According to r²SCAN+SOC, Pt6Cu2Zn (Fmmm) (remark: doubtful: it includes the strain energy of another functional's geometry) has a formation energy of -0.2 eV/atom.
According to r²SCAN, orthorhombic HfMoSi (Pnma) has a formation energy of -0.7 eV/atom.
At the HSE level, the (101̄0) surface of hexagonal Hf₆Sn₂Ge (P6̄2m) (film thickness 13.1 Å) (remark: doubtful: it includes the strain energy of another functional's geometry) shows a surface energy of 2.0 J/m2.
According to HSE, the (101̄0) surface of NiAs-type NbS (P6₃/mmc) (film thickness 14.1 Å) has a density of states within about 0.2 eV of the Fermi level of 0.487 states/eV per atom.